First-principles data

PBEsol run on Pb₃Se₃SnTe in Amm2, biaxially strained by -3% in the (001) plane, cell otherwise fixed finished: reflectivity at 589 nm = 65.04 %, n at 589 nm = 5.403, imaginary refractive index (589 nm) = 4.564, n at 193 nm = 1.215, imaginary refractive index (193 nm) = 1.512